Computed values

LuHfCu3Al (P63mc, no. 186)
functional: DFT-r2SCAN
majority-minus-minority spin polarisation of the current: 0.0 %

CoNi (R-3m, no. 166)
functional: DFT-r2SCAN
majority-minus-minority spin polarisation of the current: 30 %

Zr5BeIn3 (P63/mcm, no. 193)
functional: DFT-r2SCAN
majority-minus-minority spin polarisation of the current: 0.0 %

NaNi2O4 (C2/m, no. 12)
functional: DFT-r2SCAN
majority-minus-minority spin polarisation of the current: 0.0 %

CuCo2S4 (Fd-3m, no. 227)
functional: DFT-r2SCAN
majority-minus-minority spin polarisation of the current: 0.0 %

La2PtSi2 (C2/m, no. 12)
functional: DFT-r2SCAN
majority-minus-minority spin polarisation of the current: 0.0 %

L12 Ni3Pt (Pm-3m, no. 221)
functional: DFT-r2SCAN
majority-minus-minority spin polarisation of the current: 27 %

Mn3GaAs (P4/nmm)
functional: DFT-r2SCAN
majority-minus-minority spin polarisation of the current: 0.0 %

LaNi2Ga2 (I4/mmm, no. 139)
functional: DFT-r2SCAN
majority-minus-minority spin polarisation of the current: 0.0 %

Th6Bi2Sb (I4/mmm, no. 139)
functional: r2SCAN+rVV10
majority-minus-minority spin polarisation of the current: 0.0 %

Sc6Ta3N7 (R-3m, no. 166)
functional: DFT-r2SCAN
majority-minus-minority spin polarisation of the current: 0.0 %

LaRuSi (P4/nmm, no. 129)
functional: r2SCAN+rVV10
majority-minus-minority spin polarisation of the current: 0.0 %